First-principles data

## SnAuSr (space group P4/nmm, #129)
PBEsol results
E_f: -0.64 eV/atom

## Ga5InN4As2 (space group P1, #1)
r²SCAN+SOC results
remark: doubtful: it includes the strain energy of another functional's geometry
E_f: -0.29 eV/atom

## Mg4ZnS4Te (space group I-4)
SevenNet-l3i5 (machine-learned potential) results
E_f: -1.16 eV/atom

## Mg2Ge3S3Se2 (space group R-3m, #166)
r2SCAN results
E_f: -0.67 eV/atom

## CrAsS4 (space group C2/m, #12)
rev-vdW-DF2 results
remark: doubtful: it includes the strain energy of another functional's geometry
E_f: -0.41 eV/atom

## ilmenite-type magnesium metastannate
r²SCAN+D3(BJ) results
remark: doubtful: it includes the strain energy of another functional's geometry
E_f: -2.37 eV/atom

## CuTlTe (space group P4/nmm, #129)
LDA results
remark: doubtful: it relaxed to a cell whose proportions differ from the given one's by over 8%
E_f: -0.07 eV/atom

## SnCdRhRu (space group F-43m, #216)
rev-vdW-DF2 results
E_f: -0.12 eV/atom

## GaAu6Hf (space group P4/mmm, #123)
r2SCAN results
E_f: -0.16 eV/atom

## Ga3AlN2Sb2 (space group Cm)
SCAN+rVV10 results
remark: doubtful: it includes the strain energy of another functional's geometry
E_f: -0.30 eV/atom

## HfZr3V4Sn4 (space group Amm2)
r2SCAN results
E_f: -0.31 eV/atom

## Pb4SSe2Te (space group P4/mmm, #123)
LDA results
E_f: -0.47 eV/atom

## Cd2Ca3As4 (space group C2/m, #12)
r2SCAN results
E_f: -0.95 eV/atom

## InAuI2 (space group C2/m)
PBEsol results
E_f: -0.34 eV/atom

## Na3PSe4 (sodium tetraselenophosphate) (space group Pmn2_1, #31)
LDA results
remark: doubtful: it includes the strain energy of another functional's geometry
E_f: -0.64 eV/atom

## Ga4In2TeS3Se2 (space group Cm, #8)
rVV10 results
E_f: -0.53 eV/atom

## La2ScAlO6 (space group R-3)
optB86b-vdW results
remark: doubtful: it includes the strain energy of another functional's geometry
E_f: -3.69 eV/atom

## In2PdBa (space group Cmcm, #63)
r2SCAN results
E_f: -0.65 eV/atom

## Mg3BeSeTe3 (space group P3m1, #156)
r2SCAN results
E_f: -0.95 eV/atom

## Al7As2Sb5 (space group R3m, #160)
r2SCAN results
E_f: -0.34 eV/atom

## PtSnS2Se2 (space group P-6m2, #187)
rVV10 results
E_f: -0.10 eV/atom

## half-Heusler AlLiSi
PBEsol results
E_f: -0.21 eV/atom

## VMgN2 (space group R-3m, #166)
r2SCAN results
E_f: -1.15 eV/atom

## CdAgZr2 (space group P4/mmm, #123)
rev-vdW-DF2 results
E_f: -0.09 eV/atom